Q: What does HSE give for the Zn-Si pair (Zn_Si–Siᵢ) in diamond cubic Si (spin magnetic moments of 1 and 0 μB in charge states +1 and 0, respectively) (remark: it has rearranged away from the named sites; such energies were too low in their lab check)?
A: The vertical emission energy for radiative electron capture at charge state +1 is 0.41 eV, the vertical optical transition energy for electron ionization at q = 0 is 0.43 eV, the vertical emission energy for radiative hole capture at charge state 0 is 0.71 eV and the vertical photoionisation energy for hole release from charge state +1 is 0.73 eV.

Q: What does r2SCAN-D4//ωB97X-D3(BJ) give for the gas-phase dissociative ionization e⁻ + FeCpEt(CO)2 → FeEt(CO)2⁺ + Cp + 2 e⁻ (remark: not checked against measurements)?
A: The thermochemical threshold at 0 K is 10.77 eV.

Q: What does RPBE//rev-vdW-DF2 give for the MoF₅* + SiH₃* → MoF₄* + SiH₃F* step on the (110) surface of Mo₅Si₃ with Si termination (remark: this method puts whole depositions too far uphill)?
A: The energy change of the surface reaction, each species adsorbed on its own is -0.22 eV.

Q: What does HSE give for an Au dopant on an Al site (Au_Al) in w-AlN (spin magnetic moments of 2 and 1 μB in charge states 0 and -1, respectively) (remark: from an extrapolated curve; such barriers missed their lab check, and real ones can be far lower)?
A: The classical activation energy for hole capture at charge -1, from the CC diagram is 1.14 eV.

Q: What does LDA give for antipolar orthorhombic (Pbca) HfO2 with Sn on 6.25% of the cation sites (clamped to the polar phase's (111) plane at +2% biaxial strain, in its own lowest orientation, one quasi-random Hf30Sn2O64 cell) (remark: not checked against measurements)?
A: The ΔE relative to the polar Pca2_1 film is -4.6 meV per formula unit.

Task: estimate the rev-vdW-DF2 on r2SCAN+rVV10 geometries result for single Cr atom on suspended monolayer h-BN with a B monovacancy, 2% biaxial tension applied (remark: the same calculation in r2SCAN+rVV10 missed its lab check).
Answer: most favourable site energy, adatom on the perfect sheet taken as zero -9.19 eV and transition-state energy for passing through the sheet, relative to an adatom on the pristine sheet -8.09 eV

Task: estimate the LAK with a full core hole on r2SCAN geometries result for an O atom (neighbours Ga at 1.80 Å (which has 4 O), Ga at 1.86 Å (4 O), In at 2.22 Å (5 O)) in a-InGaO (In:Ga = 1:2) (defect-free, melt-quenched sample 8, broadened by 1 eV, energy scale aligned to the experimental peak of ZnO) (remark: not checked against measurements; a learned potential made the glass).
Answer: maximum cross-section σ_max of the 1st of 2 O K-edge absorption peaks 0.86 Mb and X-ray absorption cross-section σ at the 2nd of 2 O K-edge peaks 0.97 Mb

Task: estimate the ωB97M-V/SMD//B3LYP-D4 result for the aqueous cleavage of the Si-Ge bond of SiH-Ge at a corner of a ten-atom cage cut from silicon and capped with H, as on a (111) face, with Si elsewhere (a cluster model of SiGe) by water (3 further explicit waters, in pure water, associative path) (remark: this method missed its lab check).
Answer: electronic energy of the pre-reaction complex with respect to the separated reactants -23.7 kJ/mol, electronic energy of the first transition structure (Si–O formation accompanied by 2 H transfers) measured from the reactants at infinite separation 59.0 kJ/mol, electronic energy of adduct IM1 with respect to the separated reactants 50.2 kJ/mol, ΔEel(separated reactants → IM2, bond broken and new group on the central atom) 65.8 kJ/mol, TS3 electronic energy relative to the sum of the isolated reactant energies (2-fold H transfer) 88.0 kJ/mol and E_elec(PC) rel. to isolated reactants -47.3 kJ/mol

Q: What does HSE06-D3(BJ)//r2SCAN+rVV10 give for the reaction Zn-O-H* + Zr(NMe2)4 → Zn-O-Zr(NMe2)3* + HNMe2 (next cycle's ligand exchange; following O-H* + ZnMe2 → O-ZnMe* + CH4 and then O-ZnMe* + H2O → O-Zn(OH)* + CH4; the grafted Zn is bonded to one O and one OH of the surface) on (101)-oriented alpha-cristobalite SiO₂ with a silanol number of 4.9 OH/nm2 (all single silanols) (1.63 nm² surface cell) (remark: r2SCAN+rVV10 missed its lab check on barriers; a barrierless path may exist)?
A: The activation energy from the adsorbed state is 0.27 eV, the energy of the transition state with respect to the infinitely separated reactants is -1.62 eV, the activation barrier for the reverse reaction, starting from the adsorbed products is 1.23 eV and the overall energy barrier including desorption (largest rise from any state to a subsequent one) is 1.24 eV.

Task: estimate the HSE06 on r2SCAN geometries result for an O atom (neighbours In at 2.10 Å (which has 4 O), In at 2.14 Å (6 O), In at 2.17 Å (5 O), In at 2.52 Å (6 O); 2.51 Å from the defect) at an O vacancy with one H 3.3 Å away (charge 0; as H on metal; the missing O was bonded to 3 In; the metals nearest to the vacant site are In at 1.6 Å, In at 2.1 Å, In at 2.4 Å, In at 3.1 Å and In at 3.8 Å) in amorphous In₂O₃ (remark: not checked against measurements; a learned potential made the glass; this form is never the stable one in HSE06).
Answer: contact hyperfine parameter for O-17 -67.1 MHz, principal ¹⁷O hyperfine coupling constant of smallest magnitude -56.1 MHz, intermediate-magnitude principal value of the ¹⁷O hyperfine tensor -56.1 MHz and principal value of A(¹⁷O) with the largest magnitude -89.0 MHz

Q: What does r2SCAN ΔSCF on r2SCAN+rVV10 geometries give for an O atom (bonded to C, and to Hf of the surface) of intact adsorbed acetic acid on amorphous HfO2 with 6.7 F per nm² (coverage 0.84 per nm²) (remark: its lab check passed, but had no case like this; one small patch, and a learned potential made the glass; the surface is metastable, as it has a lower form; at best metastable, as a reacted form is lower; a bond of the surface opens)?
A: The O 1s binding energy (referenced to the vacuum level of the adsorbate-free surface, calibrated to one measured line) is 538.78 eV, the O 1s chemical shift referenced to the substrate's own O 1s line is 3.15 eV, the initial-state contribution to the substrate-referenced oxygen 1s binding-energy shift is 1.67 eV and the final-state (screening) contribution to the O 1s binding energy shift from the substrate line is 1.48 eV.

Task: estimate the r²SCAN result for a Ga atom (with a share of the trapped electrons; neighbours O at 1.89, 1.92 and 2.00 Å; nearest metal In at 2.75 Å; 1.61 Å from the defect) at an O vacancy with one H 2.3 Å away (charge -1; as H on metal; the missing O was bonded to 1 In, 2 Ga and 1 Zn; the metals nearest to the vacant site are Ga at 1.6 Å, In at 1.7 Å, Ga at 2.5 Å, Zn at 2.6 Å and In at 3.7 Å) in amorphous mixed oxide of indium, gallium and zinc in the atomic proportions 1:2:1 (remark: not checked against measurements; a learned potential made the glass; metals trap two of the electrons, and in HSE06 such forms are almost never as stable as charge +1; without the cell's charged background, about 0.2 eV higher per unit of positive charge; with the core hole its sign may differ).
Answer: Ga 1s binding energy shift without final-state effects, relative to the Ga average in the defect-free film -0.33 eV and initial-state Ga 1s core-level binding energy shift relative to the same atom in the defect-free structure -0.06 eV

Q: What does DD-RSH-CAM give for Pd at an interstitial site (Pdᵢ) in gallium aluminum phosphide GaAl₃P₄ in P-43m (alloy with an ordered atomic arrangement)?
A: The nearest-neighbour distance dNN of Pd (neighbour: Al), charge +1 is 2.51 Å and the nearest-neighbour distance dNN of Pd (neighbour: P), charge 0 is 2.47 Å.

Task: estimate the GGA-PBEsol result for Br randomly substituted for Ru in Ru in P6₃/mmc (6.2 for every 100 atomic sites of the perfect crystal).
Answer: D_calc 12.2 g cm⁻³ and ΔV/V0 vs. the defect-free crystal with equal site count (uncertainty ≥ 0.5 percentage points) 2.4 %

Q: What does r²SCAN give for H-free amorphous silicon oxycarbide (9% C) with one extra Ge atom (defect charge +2, energetically preferred site of each cell, arithmetic mean over cells) (remark: this method missed its lab check; the glass is a bond-switching model)?
A: The minimum interatomic distance to Ge is 1.77 Å.

Task: estimate the r2SCAN+rVV10 on rescaled rev-vdW-DF2 geometries result for outward diffusion of F at the Al/Co-terminated CoAl(110) surface (the most weakly bound atom of an adsorbed layer of 10.3 F atoms/nm² (7 per cell), with the others left on the surface, from its most stable site 2.15 to 4.3 Å deep to that on the surface) (remark: not checked against measurements; the slab may have a lower magnetic state; the saddle leads to a state with another adatom moved; not the effective barrier, as the route passes a lower minimum that would trap the atom).
Answer: saddle-point energy relative to the initial site, ZPE not included -0.02 eV